Computed values

Crystal & Symmetry & Case & Method & Density of states N(E) averaged over approximately E_F ± 0.4 eV [states/eV per atom] \\
\hline
C5MoTa2Zr2 & Imm2, No. 44 & selenium substituting for carbon (Se_C) (site 2 of 5), 1 in every 15 substituted & r²SCAN & 0.329 \\